Simulation summary

r2SCAN run on ScZnSn (space group P6_3/mmc) finished: density of states at the Fermi level = 0.18 per eV per atom
r2SCAN run on Sc4CuIn3 (space group P4/mmm) finished: density of states at the Fermi level = 0.63 per eV per atom
r2SCAN run on Ni14GeAs (space group P4/mmm) finished: density of states at the Fermi level = 1.00 per eV per atom
r2SCAN run on SrIr2Ga3 (space group Cmcm) finished: density of states at the Fermi level = 0.35 per eV per atom
r2SCAN run on GdAl2Si2 (space group P-3m1) finished: density of states at the Fermi level = 0.34 per eV per atom
r2SCAN run on HfRhPdAl (space group F-43m) finished: density of states at the Fermi level = 0.56 per eV per atom
r2SCAN run on CaPd3P2 (space group C2/m) finished: density of states at the Fermi level = 0.38 per eV per atom
r2SCAN run on Sc4RhZn2In (space group R-3m) finished: density of states at the Fermi level = 0.56 per eV per atom
r2SCAN run on TaV2Ga (space group P4/mmm) finished: density of states at the Fermi level = 0.30 per eV per atom
r2SCAN run on Ni2AgSi4 (space group R-3m) finished: density of states at the Fermi level = 0.22 per eV per atom
r2SCAN+rVV10 run on AgTi3Te6 (space group R-3) finished: density of states at the Fermi level = 0.48 per eV per atom
r2SCAN run on Cr2Pd4Pt3 (space group C2/m) finished: density of states at the Fermi level = 1.13 per eV per atom
r2SCAN run on SrPdAl (space group Pbcm) finished: density of states at the Fermi level = 0.41 per eV per atom
r2SCAN run on LaRhZn (space group Pnma) finished: density of states at the Fermi level = 0.52 per eV per atom
r2SCAN run on TaNb3C2As2 (space group P3m1) finished: density of states at the Fermi level = 0.33 per eV per atom
r2SCAN run on Y5Fe2S2 (space group Cmcm) finished: density of states at the Fermi level = 0.56 per eV per atom
r2SCAN run on CaCo2Si (space group R-3m) finished: density of states at the Fermi level = 0.30 per eV per atom
r2SCAN run on TaZnGa (space group Amm2) finished: density of states at the Fermi level = 0.19 per eV per atom
r2SCAN run on YMg2Ni2 (space group I4/mmm) finished: density of states at the Fermi level = 0.62 per eV per atom
r2SCAN run on Y5MgZn4 (space group P4/mmm) finished: density of states at the Fermi level = 0.97 per eV per atom
r2SCAN run on MgTiAu2 (space group Pmmm) finished: density of states at the Fermi level = 0.52 per eV per atom
r2SCAN run on Co2GaGe (space group P4/mmm) finished: density of states at the Fermi level = 0.32 per eV per atom
r2SCAN run on Y2CoRhZn (space group Imm2) finished: density of states at the Fermi level = 0.48 per eV per atom
r2SCAN run on Mg2Hf2Ir3 (space group R-3m) finished: density of states at the Fermi level = 0.50 per eV per atom